Relaxed structures from a DFT study of interstitial O at the metastable form of the Σ5 (310)[001] symmetric tilt grain boundary in θ-CuAl2

They can include metastable forms and reference structures, such as a clean host or a free molecule. Learned potentials proposed many of the starting structures, and made any amorphous part.

A slab (Al112Cu56O), relaxed in r2SCAN with the first 24 atoms held:
169
Lattice="9.5995 0 0 -2.3999 9.4891 0 0 0 39.15" pbc="T T F"
Al 1.202 6.825 18.48
Al 6.001 6.825 18.48
Al 1.202 3.579 18.765
Al 6.001 3.579 18.765
Cu 0.028 1.049 19.015
Cu 2.376 1.049 19.015
Cu 4.827 1.049 19.015
Cu 7.175 1.049 19.015
Al -1.198 5.928 19.406
Al 3.602 5.928 19.406
Al 3.602 2.924 19.927
Al 8.401 2.924 19.927
Al -1.198 8.62 20.423
Al 3.602 8.62 20.423
Al 1.202 2.212 21.069
Al 6.001 2.212 21.069
Al 3.602 0.432 21.234
Al 8.401 0.432 21.234
Cu 0.023 4.559 21.152
Cu 2.381 4.559 21.152
Cu 4.822 4.559 21.152
Cu 7.181 4.559 21.152
Al 1.202 6.794 21.172
Al 6.001 6.794 21.172
Al -1.209 6.895 6.513
Al 3.591 6.894 6.513
Al 1.191 7.228 7.51
Al 5.991 7.229 7.511
Cu -0.009 5.012 7.653
Cu 2.391 5.013 7.651
Cu 4.791 5.012 7.653
Cu 7.191 5.013 7.65
Al 1.192 2.909 8.121
Al 5.991 2.909 8.121
Al -1.197 8.995 8.101
Al 3.603 8.995 8.101
Al 3.592 3.431 9.23
Al 8.391 3.431 9.229
Al -1.208 6.536 9.285
Al 3.591 6.536 9.285
Cu -0.003 1.212 9.483
Cu 2.392 1.215 9.486
Cu 4.797 1.213 9.484
Cu 7.191 1.215 9.486
Al 1.194 8.519 9.842
Al 5.994 8.52 9.842
Al 1.194 5.281 9.906
Al 5.994 5.282 9.905
Al 1.192 2.845 11.064
Al 5.992 2.845 11.063
Al -1.209 9.161 11.144
Al 3.591 9.162 11.145
Cu -0.006 6.916 11.446
Cu 2.394 6.916 11.448
Cu 4.793 6.916 11.445
Cu 7.194 6.915 11.447
Al 3.595 4.649 11.646
Al 8.395 4.649 11.647
Al 3.595 1.507 11.716
Al 8.395 1.508 11.716
Al 1.195 8.572 12.938
Al 5.994 8.572 12.938
Al 1.191 5.34 13.037
Al 5.99 5.34 13.035
Cu -0.005 3.111 13.312
Cu 2.39 3.112 13.311
Cu 4.795 3.111 13.312
Cu 7.189 3.113 13.309
Al 1.195 0.87 13.552
Al 5.994 0.871 13.553
Al -1.201 7.138 13.665
Al 3.599 7.138 13.666
Al 3.59 1.516 14.885
Al 8.389 1.517 14.884
Al 3.595 4.733 14.898
Al 8.396 4.732 14.898
Cu -0.009 8.787 15.167
Cu 2.403 8.787 15.166
Cu 4.791 8.787 15.167
Cu 7.203 8.787 15.166
Al 1.2 6.545 15.449
Al 5.999 6.545 15.447
Al 1.199 3.381 15.562
Al 5.999 3.379 15.561
Al 1.201 0.953 16.745
Al 6.001 0.955 16.744
Al -1.202 7.304 16.875
Al 3.598 7.305 16.875
Cu -0.005 5.031 17.148
Cu 4.795 5.031 17.147
Cu 7.208 5.032 17.149
Al 3.605 2.716 17.242
Al 8.404 2.717 17.241
Cu 2.409 5.031 17.151
Al 1.201 9.152 17.33
Al 6.001 9.153 17.33
Al 3.598 2.858 22.69
Al 8.401 2.855 22.688
Al -1.196 6.099 22.705
Al 3.603 6.098 22.707
Cu 0.002 8.318 22.797
Cu 2.401 8.316 22.799
Cu 4.8 8.316 22.795
Cu 7.202 8.316 22.794
Al 1.2 0.983 23.336
Al 5.995 0.983 23.33
Al 1.197 4.27 23.368
Al 5.996 4.261 23.37
Al 5.999 6.718 24.45
Al 3.599 0.332 24.536
Al 8.398 0.333 24.526
Al 1.203 6.721 24.461
Cu -0.003 2.596 24.875
Cu 2.4 2.604 24.879
Cu 4.793 2.593 24.88
Cu 7.199 2.588 24.874
Al -1.205 4.845 25.106
Al 3.594 4.853 25.114
Al -1.203 8.036 25.093
Al 3.6 8.03 25.098
Al 1.21 0.935 26.368
Al 5.998 0.928 26.375
Al 1.196 4.186 26.48
Al 5.999 4.164 26.489
Cu 0.002 6.429 26.705
Cu 2.402 6.428 26.741
Cu 4.792 6.411 26.713
Cu 7.194 6.411 26.696
Al 5.98 8.638 26.95
Al 1.215 8.662 26.97
Al 8.396 2.34 27.095
Al 3.605 2.362 27.111
Al -1.188 4.778 28.255
Al 3.597 4.783 28.328
Al -1.191 8 28.282
Al 3.6 7.921 28.431
Cu 0.004 0.705 28.571
Cu 2.404 0.727 28.604
Cu 4.808 0.697 28.608
Cu 7.199 0.67 28.6
Al 5.985 2.93 28.893
Al 1.209 2.958 28.87
Al 5.997 6.089 28.939
Al 1.192 6.101 28.968
Al 6.056 8.52 30.102
Al 1.207 8.573 30.142
Al 8.382 2.245 30.168
Al 3.612 2.292 30.237
Cu -0.009 4.479 30.536
Cu 7.218 4.478 30.493
Cu 2.394 4.451 30.588
Cu 4.817 4.473 30.554
Al -1.175 6.784 30.599
Al 1.225 0.343 30.814
Al 6.045 0.371 30.832
Al 3.642 6.667 30.854
Al 6.041 6.152 31.939
Al 1.208 2.725 31.955
Al 5.996 2.782 32.047
Al 1.213 6.116 31.969
Cu 2.463 8.228 32.33
Cu 4.873 8.353 32.348
Cu 0.064 8.269 32.392
Cu 7.243 8.269 32.382
Al 3.793 0.917 32.546
Al 8.603 1.024 32.615
Al 8.3 3.866 32.834
O -0.097 2.544 33.245
Al -1.166 6.379 33.38
